Computed values

Compound, Symmetry, Case, Method, Remark, Result
(110) Cs₂PdPt₂Se₄ surface, Fmmm, 8.6 Å film, DFT (PBEsol), -, work function 4.28 eV
B₂NP, R3m, "neutral phosphorus vacancy, 52-atom cell", mBJ, doubtful, net spin magnetisation per cell 1 μ_B
ScB7N8, Cm, "neutral N vacancy (site 4 of 8), 48-atom cell", rev-vdW-DF2, doubtful, theoretical largest spacing between adjacent energy levels near the Fermi level 0.891 eV
(110) MoRu surface, Pm3̄m, 11.0 Å film, DFT (PBEsol), "doubtful: the cells may differ in a second way, such as a distortion that only some of them made, so their differences needn't come from the stated change", density of states within about 0.2 eV of the Fermi energy 1.032 states/eV per atom
W2Mo2S5Se3, P3m1, "neutral W vacancy (next to 6 S), 48-atom cell", optB86b-vdW, doubtful, net spin magnetisation per cell 0.078 μ_B
SnPtSe₄, -, nanosheet, DFT (PBEsol), -, electron affinity (EA) 4.66 eV
(010) Ta₂WCN₂ surface, Amm2, 4.4 Å film, MACE-MPA-0 (machine-learned potential), -, surface formation energy 2.62 J/m2
(112̄0) PbSiGe₂ surface, P3m1, 10.6 Å film, DFT-LDA, doubtful: it includes the strain energy of another functional's geometry, surface formation energy 0.73 J/m2